First-principles data

NbSe₂Te₂W (space group No. 156)
functional: PBE+D3(BJ)
formation energy: -0.45 eV per atom

As₃Sb (space group No. 6)
functional: GGA-PBEsol
volume: 23.3 Å³ per atom

Ge₄S₃SeTe₄ (space group No. 156)
functional: rev-vdW-DF2
density: 5.586 g/cm³
mean distance to the nearest neighbour: 2.668 Å
lattice constant a: 3.524 Å
lattice constant c: 26.98 Å
mean distance from the Ge site to its 6 nearest neighbours: 2.772 Å

In₂SSe, nanosheet, ε_biax = +0.5% in plane
functional: PBE+D4
mean electron effective mass: 0.21 electron masses